Calculated properties

## Fe4OF6 [P-1]
r²SCAN+U results
largest magnetic moment from the spin density integrated over an atomic sphere: 3.49 Bohr magnetons

## V3Bi2S6 [P63/mcm]
DFT-r2SCAN results
largest magnetic moment from the spin density integrated over an atomic sphere: 1.00 Bohr magnetons